{"formula": "hexagonal La2O3", "sg": "P-3m1", "case": "N on O's site next to Zr on La's site, charge -2, on the O site with 6 La at 2.73 Å, atom: Zr with 1 N at 2.09 Å and 4 O at 2.09 to 2.41 Å, part of the defect", "xc": "PBEsol ΔSCF on r²SCAN geometries", "remark": "such values missed their lab check, which had only other elements", "Zr 3d binding energy minus that of zirconium substituting for lanthanum in charge state +1 [eV]": -2.14}